Simulation summary

formula, symmetry, method, calculated Eg [eV]
AlBN2, "Cm, #8", hybrid DFT (HSE06), 3.59